Compound & Symmetry & Case & Method & DOS within ~0.2 eV of E_F [states/eV per atom] & Spin polarization around the Fermi energy [%] & Maximum site-projected spin moment [Bohr magnetons] \\
\hline
Co₂Ni₃Cu intermetallic & P3̄m1 & (0001) face, slab thickness = 18.2 Å & r²SCAN & 0.886 & -71.93 & 2.008 \\